Calculations on KPdScCl6 (P312) with r2SCAN+rVV10 yield a VB1–VB2 splitting in the spin channel of the VBM of 0.00 eV.

With r2SCAN+U, we obtain for CuCo3(PO4)4 (Pm) a VB1–VB2 splitting in the spin channel of the VBM of 0.01 eV.

With r2SCAN+U, we obtain for AgCoPO4 (I-4) a VB1–VB2 splitting in the spin channel of the VBM of 0.25 eV.

With r2SCAN, we obtain for MnSe3Zr (C2/m) a VB1–VB2 splitting in the spin channel of the VBM of 0.45 eV.

Calculations on langbeinite-type K2Ni2O12S3 with r2SCAN+U yield a VB1–VB2 splitting in the spin channel of the VBM of 0.00 eV.

Calculations on FeBr3 (iron(III) bromide) (R-3) with r2SCAN+U+rVV10 yield a VB1–VB2 splitting in the spin channel of the VBM of 0.00 eV.

With r2SCAN, we obtain for Cs3K2PuF9 (P-3m1) a VB1–VB2 splitting in the spin channel of the VBM of 0.25 eV and an energy separation between the spin-up and spin-down valence-band maxima of 0.82 eV.

Calculations on Gd4O4(BO3)Cl (P21/c) with r2SCAN yield a VB1–VB2 splitting in the spin channel of the VBM of 0.00 eV.

Calculations on MnNa2Se4Sn (I-4) with r2SCAN+rVV10 yield a VB1–VB2 splitting in the spin channel of the VBM of 0.41 eV.

Calculations on spinel CuFeRh4S8 (F-43m) with r2SCAN yield a VB1–VB2 splitting in the spin channel of the VBM of 0.00 eV.

With r2SCAN, we obtain for CeN5Si3 (P2_12_12_1) a VB1–VB2 splitting in the spin channel of the VBM of 0.00 eV and an energy separation between the spin-up and spin-down valence-band maxima of 1.77 eV.

With r2SCAN, we obtain for CoCrLi2S4 (C2/m) a VB1–VB2 splitting in the spin channel of the VBM of 0.01 eV.

With r2SCAN+U, we obtain for cubic Sr2NiWO6 (Fm-3m) a VB1–VB2 splitting in the spin channel of the VBM of 0.00 eV.

Calculations on Ce2LiNaS4 (Imma) with r2SCAN yield a VB1–VB2 splitting in the spin channel of the VBM of 0.00 eV and an energy separation between the spin-up and spin-down valence-band maxima of 2.15 eV.

With r2SCAN, we obtain for Ba3O9PuTi2 (P-3m1) a VB1–VB2 splitting in the spin channel of the VBM of 0.02 eV.

With r2SCAN+U, we obtain for Rb2KUCl6 (C2/m) a VB1–VB2 splitting in the spin channel of the VBM of 0.00 eV.